Mg$_{Ag}$ in tetragonal Ca$_{2}$Ag in I4/mmm (sublattice concentration 1/9) was studied in PBEsol, where its energy of substitution equals 0.6 eV. Within r²SCAN+rVV10, N$_{O}$ (next to 1 Fe) in orthorhombic K$_{2}$NaFeO$_{3}$ in Cmme (sublattice concentration 1/12) is found to have an energy of substitution of 4.4 eV. Sb$_{Te}$ (site 3 of 3) in monoclinic Pb$_{2}$SeTe in Pm (sublattice concentration 1/6) was studied in HSE06, where its energy of substitution equals 1.6 eV. Within HSE06, Ga substituting for As in BaTaRuAs2 in I-4m2 (1 in 10) is found to have an energy of substitution of 1.5 eV. Within r2SCAN, Al$_{Ti}$ in tetragonal Ti$_{2}$Ag in I4/mmm (sublattice concentration 1/18) is found to have an energy of substitution of -0.6 eV. P substituting for As in YPdAs in P4/nmm (1 in 8) was studied in HSE06, where its energy of substitution equals 0.0 eV. Co$_{Pd}$ in cubic PdAl$_{2}$ in Fm$\bar{3}$m (sublattice concentration 1/8) was studied in r2SCAN (remark: doubtful), where its energy of substitution equals 1.2 eV. Si$_{Zn}$ in zinc-blende ZnTe (sublattice concentration 1/16) was studied in HSE06, where its energy of substitution equals 3.0 eV. Sc$_{La}$ in orthorhombic La$_{2}$CuO$_{4}$ (sublattice concentration 1/8) was studied in LDA (remark: doubtful: it includes the strain energy of another functional's geometry), where its energy of substitution equals 0.4 eV. Within HSE06, Ge substituting for Si (site 2 of 5) in SnSi4 in Cm (1 in 24) (remark: doubtful: it includes the strain energy of another functional's geometry) is found to have an energy of substitution of 0.0 eV. Zn$_{Cu}$ in orthorhombic CaCu$_{2}$O$_{4}$ in Pmna (sublattice concentration 1/8) was studied in PBEsol (remark: doubtful: two programs disagree under PBEsol), where its energy of substitution equals -0.3 eV. As$_{Ge}$ in hexagonal SrCo$_{3}$Ge$_{2}$ in P6/mmm (sublattice concentration 1/12) was studied in HSE06 (remark: doubtful: it includes the strain energy of another functional's geometry), where its energy of substitution equals -0.8 eV. Within SevenNet-0 (machine-learned potential), Ge$_{P}$ (next to 4 Ga) in orthorhombic InGa$_{2}$P$_{2}$Sb in Imm2 (sublattice concentration 1/10) is found to have an energy of substitution of 0.7 eV. Pb$_{Al}$ (site 5 of 5) in tetragonal Ag$_{3}$Al$_{5}$ in P4mm (sublattice concentration 1/20) was studied in LDA (remark: doubtful: it includes the strain energy of another functional's geometry), where its energy of substitution equals 1.4 eV. Within optB88-vdW, Mg substituting for Bi (site 1 of 2) in Bi3Se4 in R-3m (1 in 12) (remark: doubtful: it includes the strain energy of another functional's geometry) is found to have an energy of substitution of -2.1 eV. Within PBEsol, Ga$_{B}$ in cubic Hf$_{2}$Ru$_{6}$B in Fm$\bar{3}$m (sublattice concentration 1/4) is found to have an energy of substitution of 3.2 eV.